Simulation summary

Q: What does binary-encounter-Bethe (BEB) theory on G0W0 levels//ωB97X-D3(BJ) give for gaseous Rh(O)H (name: hydridooxorhodium) (remark: not checked against measurements)?
A: The total electron-impact ionization cross section Q$_{ion}$(10 eV) is 0.0908 Å², the total electron-impact ionization cross section Q$_{ion}$(12 eV) is 0.582 Å², the total electron-impact ionization cross section Q$_{ion}$(15 eV) is 1.64 Å², the total electron-impact ionization cross section Q$_{ion}$(20 eV) is 3.47 Å², the total electron-impact ionization cross section Q$_{ion}$(30 eV) is 5.77 Å² and the total electron-impact ionization cross section Q$_{ion}$(50 eV) is 7.66 Å².

Task: estimate the binary-encounter-Bethe (BEB) theory on G0W0 levels//ωB97X-D3(BJ) result for gaseous Sc(vinyl)3 (name: trivinylscandium) (remark: not checked against measurements).
Answer: total electron-impact ionization cross section Q$_{ion}$(10 eV) 0.293 Å², total electron-impact ionization cross section Q$_{ion}$(12 eV) 1.83 Å², total electron-impact ionization cross section Q$_{ion}$(15 eV) 4.36 Å², total electron-impact ionization cross section Q$_{ion}$(20 eV) 8.75 Å², total electron-impact ionization cross section Q$_{ion}$(30 eV) 14.8 Å² and total electron-impact ionization cross section Q$_{ion}$(50 eV) 19.4 Å²

Q: What does binary-encounter-Bethe (BEB) theory on Hartree-Fock orbitals with an ωB97M-V threshold give for gaseous YPhCl2 (name: dichloro(phenyl)yttrium) (remark: not checked against measurements)?
A: The total electron-impact ionization cross section Q$_{ion}$(10 eV) is 0.214 Å², the total electron-impact ionization cross section Q$_{ion}$(12 eV) is 1.16 Å², the total electron-impact ionization cross section Q$_{ion}$(15 eV) is 4.03 Å², the total electron-impact ionization cross section Q$_{ion}$(20 eV) is 9.11 Å², the total electron-impact ionization cross section Q$_{ion}$(30 eV) is 15.9 Å² and the total electron-impact ionization cross section Q$_{ion}$(50 eV) is 21.5 Å².

Q: What does binary-encounter-Bethe (BEB) theory on G0W0 levels//ωB97X-D3(BJ) give for gaseous SiH2Et (name: ethyldihydridosilicon) (remark: not checked against measurements)?
A: The total electron-impact ionization cross section Q$_{ion}$(10 eV) is 0.266 Å², the total electron-impact ionization cross section Q$_{ion}$(12 eV) is 0.635 Å², the total electron-impact ionization cross section Q$_{ion}$(15 eV) is 1.88 Å², the total electron-impact ionization cross section Q$_{ion}$(20 eV) is 4.44 Å², the total electron-impact ionization cross section Q$_{ion}$(30 eV) is 7.92 Å² and the total electron-impact ionization cross section Q$_{ion}$(50 eV) is 10.3 Å².

Task: estimate the binary-encounter-Bethe (BEB) theory on G0W0 levels//ωB97X-D3(BJ) result for gaseous NiF (name: nickel monofluoride) (remark: not checked against measurements).
Answer: total electron-impact ionization cross section Q$_{ion}$(10 eV) 0.0735 Å², total electron-impact ionization cross section Q$_{ion}$(12 eV) 0.387 Å², total electron-impact ionization cross section Q$_{ion}$(15 eV) 1.08 Å², total electron-impact ionization cross section Q$_{ion}$(20 eV) 2.17 Å², total electron-impact ionization cross section Q$_{ion}$(30 eV) 3.65 Å² and total electron-impact ionization cross section Q$_{ion}$(50 eV) 5.12 Å²

Q: What does binary-encounter-Bethe (BEB) theory on Hartree-Fock orbitals with an ωB97M-V threshold give for gaseous InMe2(OiPr) (name: isopropoxodimethylindium) (remark: not checked against measurements)?
A: The total electron-impact ionization cross section Q$_{ion}$(10 eV) is 0.276 Å², the total electron-impact ionization cross section Q$_{ion}$(12 eV) is 1.03 Å² and the total electron-impact ionization cross section Q$_{ion}$(15 eV) is 2.60 Å².

Task: estimate the binary-encounter-Bethe (BEB) theory on G0W0 levels//ωB97X-D3(BJ) result for gaseous MoBr2(CO)3 (name: dibromotricarbonylmolybdenum) (remark: not checked against measurements; a ground state's spin is unsure).
Answer: total electron-impact ionization cross section Q$_{ion}$(10 eV) 0.364 Å², total electron-impact ionization cross section Q$_{ion}$(12 eV) 1.50 Å², total electron-impact ionization cross section Q$_{ion}$(15 eV) 4.34 Å², total electron-impact ionization cross section Q$_{ion}$(20 eV) 8.99 Å², total electron-impact ionization cross section Q$_{ion}$(30 eV) 15.8 Å² and total electron-impact ionization cross section Q$_{ion}$(50 eV) 21.2 Å²

Q: What does binary-encounter-Bethe (BEB) theory on G0W0 levels//ωB97X-D3(BJ) give for gaseous tBu-dad (name: 1,4-di-tert-butyl-1,4-diazabutadiene) (remark: not checked against measurements)?
A: The total electron-impact ionization cross section Q$_{ion}$(10 eV) is 0.106 Å², the total electron-impact ionization cross section Q$_{ion}$(12 eV) is 0.860 Å², the total electron-impact ionization cross section Q$_{ion}$(15 eV) is 3.77 Å², the total electron-impact ionization cross section Q$_{ion}$(20 eV) is 10.9 Å², the total electron-impact ionization cross section Q$_{ion}$(30 eV) is 21.4 Å² and the total electron-impact ionization cross section Q$_{ion}$(50 eV) is 30.1 Å².

Task: estimate the binary-encounter-Bethe (BEB) theory on G0W0 levels//ωB97X-D3(BJ) result for gaseous RuF2(CO)4 (name: tetracarbonyldifluororuthenium) (remark: not checked against measurements).
Answer: total electron-impact ionization cross section Q$_{ion}$(10 eV) 0.00184 Å², total electron-impact ionization cross section Q$_{ion}$(12 eV) 0.332 Å², total electron-impact ionization cross section Q$_{ion}$(15 eV) 1.52 Å², total electron-impact ionization cross section Q$_{ion}$(20 eV) 4.44 Å², total electron-impact ionization cross section Q$_{ion}$(30 eV) 10.4 Å² and total electron-impact ionization cross section Q$_{ion}$(50 eV) 16.3 Å²

Task: estimate the binary-encounter-Bethe (BEB) theory on G0W0 levels//ωB97X-D3(BJ) result for gaseous Sn(hmds)(OH) (name: (bis(trimethylsilyl)amido)(hydroxo)tin) (remark: not checked against measurements).
Answer: total electron-impact ionization cross section Q$_{ion}$(10 eV) 0.358 Å², total electron-impact ionization cross section Q$_{ion}$(12 eV) 1.72 Å², total electron-impact ionization cross section Q$_{ion}$(15 eV) 5.70 Å², total electron-impact ionization cross section Q$_{ion}$(20 eV) 14.2 Å², total electron-impact ionization cross section Q$_{ion}$(30 eV) 25.5 Å² and total electron-impact ionization cross section Q$_{ion}$(50 eV) 33.8 Å²

Q: What does binary-encounter-Bethe (BEB) theory on G0W0 levels//ωB97X-D3(BJ) give for gaseous Ru(allyl)Cl(CO) (name: (allyl)(carbonyl)chlororuthenium) (remark: not checked against measurements)?
A: The total electron-impact ionization cross section Q$_{ion}$(10 eV) is 0.325 Å², the total electron-impact ionization cross section Q$_{ion}$(12 eV) is 1.39 Å², the total electron-impact ionization cross section Q$_{ion}$(15 eV) is 3.72 Å², the total electron-impact ionization cross section Q$_{ion}$(20 eV) is 8.00 Å², the total electron-impact ionization cross section Q$_{ion}$(30 eV) is 14.2 Å² and the total electron-impact ionization cross section Q$_{ion}$(50 eV) is 19.3 Å².

Q: What does binary-encounter-Bethe (BEB) theory on G0W0 levels//ωB97X-D3(BJ) give for gaseous AsHEt (name: ethylhydridoarsenic) (remark: not checked against measurements)?
A: The total electron-impact ionization cross section Q$_{ion}$(10 eV) is 0.224 Å², the total electron-impact ionization cross section Q$_{ion}$(12 eV) is 0.871 Å², the total electron-impact ionization cross section Q$_{ion}$(15 eV) is 2.26 Å², the total electron-impact ionization cross section Q$_{ion}$(20 eV) is 4.82 Å², the total electron-impact ionization cross section Q$_{ion}$(30 eV) is 8.25 Å² and the total electron-impact ionization cross section Q$_{ion}$(50 eV) is 10.6 Å².

Task: estimate the binary-encounter-Bethe (BEB) theory on G0W0 levels//ωB97X-D3(BJ) result for gaseous Ga(MeCp) (name: (methylcyclopentadienyl)gallium) (remark: not checked against measurements).
Answer: total electron-impact ionization cross section Q$_{ion}$(10 eV) 0.749 Å², total electron-impact ionization cross section Q$_{ion}$(12 eV) 1.92 Å², total electron-impact ionization cross section Q$_{ion}$(15 eV) 4.00 Å², total electron-impact ionization cross section Q$_{ion}$(20 eV) 8.01 Å², total electron-impact ionization cross section Q$_{ion}$(30 eV) 13.5 Å² and total electron-impact ionization cross section Q$_{ion}$(50 eV) 17.7 Å²

Q: What does binary-encounter-Bethe (BEB) theory on G0W0 levels//ωB97X-D3(BJ) give for gaseous AsH2(OSiMe3) (name: (trimethylsiloxy)arsine) (remark: not checked against measurements)?
A: The total electron-impact ionization cross section Q$_{ion}$(10 eV) is 0.00748 Å², the total electron-impact ionization cross section Q$_{ion}$(12 eV) is 0.639 Å², the total electron-impact ionization cross section Q$_{ion}$(15 eV) is 2.61 Å², the total electron-impact ionization cross section Q$_{ion}$(20 eV) is 7.20 Å², the total electron-impact ionization cross section Q$_{ion}$(30 eV) is 13.5 Å² and the total electron-impact ionization cross section Q$_{ion}$(50 eV) is 18.4 Å².

Task: estimate the binary-encounter-Bethe (BEB) theory on G0W0 levels//ωB97X-D3(BJ) result for gaseous CoCl2(PMe3) (name: dichloro(trimethylphosphine)cobalt) (remark: not checked against measurements).
Answer: total electron-impact ionization cross section Q$_{ion}$(10 eV) 0.0740 Å², total electron-impact ionization cross section Q$_{ion}$(12 eV) 0.923 Å², total electron-impact ionization cross section Q$_{ion}$(15 eV) 3.33 Å², total electron-impact ionization cross section Q$_{ion}$(20 eV) 8.18 Å², total electron-impact ionization cross section Q$_{ion}$(30 eV) 15.2 Å² and total electron-impact ionization cross section Q$_{ion}$(50 eV) 21.2 Å²

Task: estimate the binary-encounter-Bethe (BEB) theory on G0W0 levels//ωB97X-D3(BJ) result for gaseous Pd(hfac) (name: (hexafluoroacetylacetonato)palladium) (remark: not checked against measurements).
Answer: total electron-impact ionization cross section Q$_{ion}$(10 eV) 0.0724 Å², total electron-impact ionization cross section Q$_{ion}$(12 eV) 0.759 Å², total electron-impact ionization cross section Q$_{ion}$(15 eV) 2.26 Å², total electron-impact ionization cross section Q$_{ion}$(20 eV) 6.05 Å², total electron-impact ionization cross section Q$_{ion}$(30 eV) 13.3 Å² and total electron-impact ionization cross section Q$_{ion}$(50 eV) 20.7 Å²